- [Sn(OH)₂(H₂O)₄]²⁺(aq) ⇌ [Sn(OH)₃(H₂O)₃]⁺(aq) + H⁺(aq): ωB97M-V/SMD//B3LYP-D4 with 12 explicit outer waters plus a DLPNO-CCSD(T) correction found without them (remark: the same calculation in ωB97M-V/SMD missed its lab check; the method's mean absolute error on like measurements is 1.9 log units; a structure keeps a stray imaginary mode) pKa value at 25 °C 0.0
- dissociation of [Sb(OH)₂(H₂O)₂]⁺ into [Sb(OH)₃], H₂O and H⁺ in water: ωB97M-V/SMD//B3LYP-D4 with 12 explicit outer waters (remark: this method missed its lab check; the method's mean absolute error on like measurements is 1.6 log units) pKa value at 25 °C 2.5, standard free energy of reaction (ΔG°_r, 25 °C) 14.2 kJ mol⁻¹